Calculated properties

Formula	Space group	Case	Theory	Remark	Result
Al(CH<sub>3</sub>)<sub>3</sub>* → Al(CH<sub>3</sub>)<sub>2</sub>* + CH<sub>3</sub>* on acac-precovered, Al-terminated θ-CuAl<sub>2</sub>(001) (1.6 acac/nm²)	-	1.83 nm² cell, acac: acetylacetonate	rev-vdW-DF2	this method missed its lab check on clean surfaces' barriers; the surface itself rearranges	activation energy from the adsorbed reactant 0.35 eV
reaction SiOCH(CH2N(CH3)2)(CH3)* → dmap* + Si* on Ni-terminated δ-Ni2Si(100) (axes b < a < c)	-	dmap: 1-dimethylamino-2-propoxide	rev-vdW-DF2	this method missed its lab check; the saddle has no imaginary mode on a rigid slab	activation energy from the adsorbed reactant 0.98 eV
reaction Ti(N(CH3)2)3(Cp)* → Ti(N(CH3)2)3* + (Cp)* on Si-terminated C54-TiSi2(111)	-	-	harmonic transition-state theory on optB88-vdW//rev-vdW-DF2	the same calculation in rev-vdW-DF2 missed its lab check on barriers; the surface itself rearranges; a much lower path may exist; DFT didn't follow the whole path	log10 k<sub>b</sub> (s⁻¹ per site, unit coverages) at 300 °C 2.1
NiAl<sub>3</sub>	No. 62	Al vacancy	r²SCAN	not checked against measurements	migration volume for diffusion along [100] -0.4 Å3; attempt frequency for hops along the a axis (Vineyard theory) 12 THz; magnitude of the imaginary frequency at the saddle point for migration along a 3.1 THz
4H-SiC:Ga (P63mc, [Ga] = 1.3×10²¹ cm⁻³, 2.78% of Si sites)	-	neutral dopant in a periodic supercell, hexagonal site with 4 C neighbors, undoped r2SCAN lattice parameters, 3m site symmetry, without SOC	HSE06 on r2SCAN geometries	not checked against measurements; another form is close in energy, and other methods may prefer it	impurity potential seen by holes 0.27 eV from E<sub>V</sub> at a crystal momentum transfer of 0.79 Å⁻¹ (rms matrix element × V<sub>cell</sub>) 110 eV Å³
beta-Si<sub>3</sub>N<sub>4</sub>	No. 176	complex formed by a N vacancy and a Ge substitutional on Si, charge -2, spin 1/2, on the N site with 3 Si at a mean 1.74 Å, about Cs symmetry, nucleus: N with 3 Si at 1.73 to 1.74 Å, 3.52 Å from the atom with the most spin, mean of 2 alike	DD-PBE0 on HSE06 geometries	-	¹⁴N Fermi contact hyperfine constant 1.52 MHz; b(¹⁴N) in A∥ = a + 2b 0.40 MHz; C<sub>Q</sub>(¹⁴N) -2.28 MHz; atomic spin population (Voronoi partitioning) 0.011 electrons
Zn,O-codoped wurtzite GaN with 8.33% of the cation sites occupied by Zn and 8.33% of the anion sites by O	-	fully relaxed, single Ga<sub>44</sub>Zn<sub>4</sub>N<sub>44</sub>O<sub>4</sub> SQS	r2SCAN+rVV10	not checked against measurements	electromechanical coupling factor kt² 1.8 %
InSb	No. 216	substitutional As on the In site at the (111) intrinsic stacking fault, charge state 0	HSE06 on r2SCAN geometries (VASP)	not checked against measurements; the reference site may not be converged	ΔE<sub>seg</sub> (site adjacent to the fault plane, nearest position, negative = segregation favored) -0.029 eV
diamond cubic Si	-	interstitial Y atom, charge +2, spin 1/2, about C3v symmetry, nucleus: Si with 4 Si at 2.35 Å, 5.99 Å from the atom with the most spin, mean of 3 alike	r2SCAN on HSE06 geometries	the isotropic part lacks core polarization	²⁹Si Fermi contact term -16.9 MHz; anisotropic ²⁹Si hyperfine constant b (A∥ = a + 2b) -0.69 MHz
pristine W(110)	-	surface W atom (bonded to H and 10 W; level with the adsorbate-free surface's top heavy atom; one of 2 alike) beside reacted HBr (split into Br (on W) and H (on W)), surface concentration Γ = 0.88 nm⁻²	RPBE ΔSCF on r2SCAN+rVV10 geometries	its lab check passed, but had no case like this; other products may be lower	W 4f7/2 BE (vs. E<sub>F</sub>, one-point calibration to experiment) 31.21 eV; E<sub>B</sub>(W 4f7/2) − E<sub>B</sub>(substrate W 4f7/2) -0.19 eV
4H-SiC	-	Er substitutional on C, Wyckoff 2a site, 4-fold coordinated by Si, mean neighbour distance 1.89 Å	DD-RSH-CAM	a charge may not be stable; an unsure finite-size correction; this method missed its lab check; 4f levels left out	transition level (5+/4+) above E<sub>v</sub> 0.15 eV; transition level (5+/4+) below E<sub>c</sub> 3.19 eV
a-InGaZnO<sub>4</sub> (low density, 5.53 g/cc)	-	O atom (bonded to 1 Ga and 2 Zn; to 2 Ga and 1 Zn without the defect; 3.55 Å from the defect) at interstitial H (charge -1; as a hydroxyl; nearest metals Zn at 2.3 Å, In at 2.6 Å, Zn at 2.9 Å, In at 2.9 Å and Ga at 2.9 Å)	r²SCAN	not checked against measurements; a learned potential made the glass; metals trap two of the electrons, and in HSE06 such forms are almost never as stable as charge +1; without the cell's charged background, about 0.2 eV higher per unit of positive charge; with the core hole its sign may differ	initial-state O 1s core-level binding energy shift relative to the O average in the defect-free film -0.78 eV; initial-state oxygen 1s core-electron binding energy minus that of the same atom without the defect -0.51 eV
non-crystalline In–Ga–Zn oxide with [In]:[Ga]:[Zn] = 2:1:1	-	Ga atom (neighbours O at 1.78, 1.79 and 1.82 Å; H at 1.71 Å; nearest metal In at 3.14 Å; 1.71 Å from the defect) at an O vacancy holding one H (charge +1; as H on metal; the missing O was bonded to 3 In and 1 Ga; nearest metals In at 2.0 Å, Ga at 2.0 Å, In at 2.7 Å, In at 3.3 Å and Ga at 3.6 Å)	r2SCAN ΔSCF	not checked against measurements; a learned potential made the glass; without the cell's charged background, about 0.2 eV higher per unit of positive charge	E<sub>B</sub>(Ga 2p) − ⟨E<sub>B</sub>(Ga 2p, defect-free film)⟩ -0.08 eV
atomic H adsorbed on amorphous Si2N2O with 1.7 NH2, 3.4 OH and 3.4 NH per nm²	-	coverage 0.85 per nm²	r2SCAN+rVV10	one small patch, and a learned potential made the glass; the surface is metastable, as it has a lower form	shortest nonbonded distance from H of the adsorbed species to N of the substrate surface 2.22 Å
gaseous nacnac	-	name: the neutral radical of the N,N'-dimethyl-2,4-pentanediiminato ligand	binary-encounter-Bethe (BEB) theory on Hartree-Fock orbitals with an ωB97M-V threshold	not checked against measurements	energy of the electron-impact ionisation cross-section maximum 78 eV
SiH<sub>3</sub>SiH<sub>2</sub> on Si-terminated CoSi<sub>2</sub>(111)	-	-	RPBE//rev-vdW-DF2	the same calculation in rev-vdW-DF2 missed its lab check; a bond is so stretched that an adsorbate may be little more than its pieces	E<sub>form</sub> using SiH<sub>4</sub> gas and H<sub>2</sub> gas as references -0.53 eV
non-crystalline In–Ga–Zn oxide with [In]:[Ga]:[Zn] = 1:2:1	-	O atom (bonded to 1 In and 2 Ga; 3.83 Å from the defect) at an O vacancy holding one H (charge -1; as H on metal; the missing O was bonded to 2 In and 1 Ga; nearest metals Ga at 1.6 Å, In at 1.9 Å, In at 2.3 Å, In at 3.2 Å and Zn at 3.3 Å)	r²SCAN	such values missed their lab check; a learned potential made the glass; metals trap two of the electrons, and in HSE06 such forms are almost never as stable as charge +1	nuclear quadrupole coupling constant C_Q of ¹⁷O 5.80 MHz; quadrupolar asymmetry 0.51
SnO<sub>2</sub> (tetragonal, P42/mnm) with 6.25% Ge occupancy of the Sn site (1.7×10²¹ cm⁻³)	-	periodically repeated neutral dopants, lattice constants fixed at the undoped r2SCAN values, no SOC	HSE06 on r2SCAN geometries	not checked against measurements	doped-to-undoped conduction band velocity ratio at the filling level for one electron per dopant, corrected for supercell band folding 1; Bloch spectral weight of the unfolded CB where E<sub>F</sub> would lie if each dopant donated one electron 99 %; projection of the conduction band onto Ge atoms at the Fermi energy for one electron per dopant atom 3.7 %; projection of the pristine host conduction band onto the atom the dopant replaces, at the Fermi energy assuming one electron per dopant 3.3 %
HfO<sub>2</sub> in the antipolar Pbca structure with a cation-site Zr doping level of 25%	-	fully relaxed, single Hf<sub>24</sub>Zr<sub>8</sub>O<sub>64</sub> SQS	LDA	not checked against measurements	total energy relative to the ferroelectric orthorhombic phase (Pca21) -17.2 meV per formula unit
pristine Cu(111) compared to a-SiO<sub>2</sub> with a surface OH density of 4.1 per nm²	-	initial uptake of HfCl4 after the inhibitor pyrrole (100 Pa; a full layer wherever it stays), precursor pressure at the surface 10 Pa	transition-state theory on r2SCAN+rVV10 (no better than guessing on published processes)	this method missed its lab check on sticking probabilities; first steps on ideal surfaces, not a film's selectivity; one patch of a glass that a learned potential made; the slab has a lower form; this approach missed its lab check on selectivity; uptake on Cu(111) is rough; uptake on SiO2 is rough	log10[uptake rate on Cu(111) / uptake rate on SiO<sub>2</sub>] at 150 °C 0.0; log10[uptake rate on Cu(111) / uptake rate on SiO<sub>2</sub>] at 250 °C 0.0; log10[uptake rate on Cu(111) / uptake rate on SiO<sub>2</sub>] at 350 °C 0.0
Al(EtCp)Cl adsorbed on Al/Ir-terminated IrAl(110)	-	-	rev-vdW-DF2	-	r(Al–Cl) within the adsorbate 2.14 Å
amorphous HfO2 with 6.7 OH per nm²	-	reaction O-H* + Hf(NMe2)4 → O-Hf(NMe2)3* + HNMe2 (Hf(NMe2)4 = tetrakis(dimethylamido)hafnium) at a full inhibitor layer of 1,2,4-triazole (bound by triazole + OH* → C2H2N3* + H2O; 4.2 per nm²), less one molecule per cell,, 1.19 nm² cell	HSE06-D3(BJ)//r2SCAN+rVV10	not checked against measurements; one patch of a glass that a learned potential made; the top may be a constrained point on the way into the layer	transition-state energy relative to the separated reactants -0.69 eV; inhibitor-induced shift in transition-state energy (inhibited minus uninhibited surface, each at its best site) 1.37 eV
gas-phase dissociation SnCl2(NMe2)2⁺ → SnCl(NMe2)2⁺ + Cl	-	-	ωB97M-V//ωB97X-D3(BJ)	not checked against measurements; a ground state's spin is unsure	D(0 K) 2.85 eV
rutile TiO<sub>2</sub> with 1 Ti replaced by Si in a supercell of 8 formula units	-	epitaxial (110) film, -2% in-plane biaxial strain, C2/m symmetry	r2SCAN+rVV10	not checked against measurements; for one orientation of the dopants	effective number of neighbours coordinating silicon 6; maximum silicon offset with respect to its site in the ideal structure 0.00 Å; maximum oxygen offset with respect to its site in the ideal structure 0.16 Å